Calculated properties

According to r2SCAN meta-GGA, a (1 0 0) slab of Sr3NdO4 (Pm-3m) has a surface energy σ of 0.6 J/m².

At the r2SCAN meta-GGA level, a (0001) slab of RbBaSb (P63/mmc) shows a surface energy σ of 0.3 J/m².

According to r2SCAN meta-GGA, the (10-17) surface of SrCu2Be (R-3m) has a surface energy σ of 1.0 J/m².

According to r2SCAN+rVV10, a (1 1 0) slab of In2BiTe (P4/mmm) has a surface energy σ of 0.4 J/m².

At the r2SCAN+rVV10 level, the (021) surface of V7SbO20 (P1) shows a surface energy σ of 0.5 J/m².

According to r2SCAN+rVV10, the (40-1) surface of Mg3HgCd2Sb12 (C2) (remark: may be polar) has a surface energy σ of 0.6 J/m².

At the r2SCAN meta-GGA level, a (2 1 0) slab of LiNi2Si (Fm-3m) (spin-unpolarized) shows a surface energy σ of 1.8 J/m².

At the r2SCAN meta-GGA level, a (2 1 3) slab of RbTeO3 (I4mm) shows a surface energy σ of 0.3 J/m².

According to r2SCAN meta-GGA, a (2 1 0) slab of MgBeS2 (Pna21) has a surface energy σ of 0.6 J/m².

At the r2SCAN meta-GGA level, a (1 0 0) slab of Nb5Si3 (I4/mcm) shows a surface energy σ of 2.7 J/m².

At the r2SCAN meta-GGA level, a (0001) slab of CaMg3Cu20CdZn15 (R3m) shows a surface energy σ of 1.1 J/m².

At the r2SCAN+rVV10 level, a (0001) slab of LaMg2Bi2 (P-3m1) shows a surface energy σ of 0.6 J/m².

According to r2SCAN meta-GGA, the (001) surface of triclinic WO3 (P-1) has a surface energy σ of 0.5 J/m².

According to r2SCAN meta-GGA, a (1 0 1) slab of Co3NiB2 (Pma2) has a surface energy σ of 2.7 J/m².

At the r2SCAN+rVV10 level, a (0 0 1) slab of Ti5NbTe2 (P-4m2) shows a surface energy σ of 1.8 J/m².

According to r2SCAN meta-GGA, the (013) surface of VCrB2 (Amm2) (no spin) has a surface energy σ of 3.6 J/m².